First-principles data

The (010) surface of orthorhombic AgAu₂In₂ (No. 59) (film thickness 9.3 Å) was studied in PBEsol, where its surface energy equals 0.77 J/m².
Within HSE06, the (100) surface of Ca2Mg5Y (I4/mmm) (8.0 Å film) is found to have a vacuum work function of 3.39 eV.
Within r2SCAN, Pb_In in orthorhombic In₄NiPd (No. 69) (on 1 of 16 sublattice sites) is found to have a substitutional energy of 0.49 eV.
Cu2Pt2NiAl5 (Amm2) was studied in r2SCAN, where its density of states N(E) averaged over approximately EF ± 0.4 eV equals 0.268 states/eV per atom.
A (010) film of SrYAuSe3 (about 8 Å thick (on the ordered crystal's own axes)) was studied in HISS+SOC, where its calculated bandgap energy equals 2.96 eV.
Within HISS, the (001) surface of orthorhombic Au₂HfPd (No. 59) (film thickness 10.0 Å) is found to have a vacuum work function of 4.52 eV.
GaB4As5 (Imm2) was studied in PET-OMat-S (machine-learned potential) (remark: without LO-TO splitting), where its highest optical phonon frequency at Γ equals 662 cm-1.
P_Si in tetragonal CGeSi (No. 119) (on 1 of 10 sublattice sites) was studied in SCAN+rVV10 (remark: doubtful: it includes the strain energy of another functional's geometry), where its substitutional energy equals 1.06 eV.
Va_Ge⁰ (site 3 of 3) in monoclinic ordered Ge₀.₇₅Si₀.₂₅ (No. 11) (32-atom host supercell, Ge-rich regime) was studied in PET-OMAD-S (machine-learned potential), where its formation energy E_f equals 2.20 eV.
Li substituting for Au in CaAuGa6 (P4/mmm) (1 in 4) was studied in MACE-MPA-0 (machine-learned potential), where its substitutional energy equals 0.59 eV.
Within SevenNet-0 (machine-learned potential), orthorhombic Al₃Ge₂Mn₃Si (No. 42) is found to have a bulk modulus K of 147 GPa.
The (110) surface of tetragonal Cu₃Pt₂ (No. 84) (film thickness 8.2 Å) was studied in r2SCAN, where its density of states N(E) averaged over approximately EF ± 0.2 eV equals 0.573 states/eV per atom.
Within HISS, the (101̄0) surface of trigonal Br₆CrLiRb₂ (No. 164) (film thickness 18.9 Å) is found to have a calculated bandgap energy of 3.58 eV.
Within r2SCAN, Pb substituting for Al (next to 4 Co and 4 Fe) in Fe3CoAl4 (P4/mmm) (1 in 16) (remark: doubtful: it includes the strain energy of another functional's geometry) is found to have a substitutional energy of 3.47 eV.
monoclinic AgAuTa₁₆ (No. 12) was studied in r2SCAN, where its density of states N(E) averaged over approximately EF ± 0.4 eV equals 0.815 states/eV per atom and its mixing enthalpy with respect to I4/mmm Ta₈Au and I4/mmm Ta₈Ag equals -1.743 meV atom⁻¹.
Within r2SCAN+rVV10, Ni_Cu in tetragonal Al₂CuFePt₂Ti₂ (No. 115) (on 1 of 4 sublattice sites) is found to have a density of states N(E) averaged over approximately EF ± 0.4 eV of 0.492 states/eV per atom, a spin polarization near the Fermi level of 14.02 %, a M_tot per cell of 6.523 μ_B and a maximum local spin moment of 2.098 μ_B.